HSE06 gives Zn2Cd3MgTe5Se (Cm) a density of 5.263 g cm⁻³, an average nearest-neighbour interatomic distance of 2.685 Å, a lattice parameter a of 16.63 Å, a unit-cell parameter b of 4.465 Å, a unit-cell edge length c of 10.69 Å and an interaxial angle β in the conventional cell of 105.8 degrees.
PBEsol predicts that Ru substituting for Ir in IrGaAl4 (Fddd) (1 in 4) has a substitution energy of 1.18 eV.
r2SCAN predicts that a ruthenium atom occupying an iridium lattice site in NiIrSr2 (R3m) (on 1 of 7 sublattice sites) has a lattice parameter a of 4.177 Å, a unit-cell edge length c of 24.32 Å, a doped-site bond distance d_avg, averaged over the 3 nearest neighbours of 2.350 Å and a volumetric strain based on volume per atom of -0.361 %.
r2SCAN+SOC predicts that a neutral gallium-on-carbon antisite in GaTi4C2 (Cmcm) (42-atom simulation cell, with respect to the elemental phases) (remark: doubtful: it includes the strain energy of another functional's geometry) has a formation enthalpy of 3.95 eV.
HSE06 gives the (100) surface of Hg2SeTe (Pmn21) (4.5 Å film) a calculated direct gap Eg,dir of 1.929 eV.
r2SCAN+rVV10 gives a neutral magnesium vacancy in VMg2O3 (Immm) (48-atom simulation cell, with respect to the elemental phases) a formation enthalpy of 2.37 eV.
r2SCAN gives a neutral rhodium-on-palladium antisite in Cu5Pd2Rh (I4/mmm) (32 atoms per supercell) a density of electronic states g(E) within roughly 0.4 eV on either side of the Fermi level of 0.898 states/eV per atom.
DD-RSH-CAM gives a neutral aluminum-on-antimony antisite (site 3 of 3) in Al4InSb5 (I-4m2) (30 atoms per supercell) (remark: doubtful: the moment doesn't fit the electron count, so bands are partly filled on this k-mesh) a calculated maximum gap around the Fermi energy of 0.907 eV, a calculated energy gap between occupied and unoccupied states of 0.000 eV, a net spin magnetic moment per cell of 1.75 μB and a largest atomic spin magnetic moment of 0.281 μB.
r2SCAN predicts that a bromine atom occupying a selenium lattice site (next to 3 Sn) in Sn3TaS4Se4 (P2/m) (on 1 of 8 sublattice sites) (remark: doubtful: it includes the strain energy of another functional's geometry) has a substitution energy of -0.19 eV.
vdW-DF predicts that the (100) facet of CuLuAs2 (P4/nmm) (film 3.8 angstroms in thickness) (remark: doubtful: it includes the strain energy of another functional's geometry) has a surface energy per unit area of 0.88 J/m^2.
MS0 gives the (001) facet of GaZn3Sr3 (P-1) (film 14.6 angstroms in thickness) (remark: doubtful: the cell's symmetry or starting geometry may have kept it from a lower structure) a WF of 3.37 eV.
HSE06 gives Ir4FeY2P3 (P-4m2) a density of electronic states g(E) within roughly 0.4 eV on either side of the Fermi level of 0.218 states/eV per atom, a spin polarization P close to the Fermi level of -8.84 % and a largest atomic spin magnetic moment of 3.111 μB.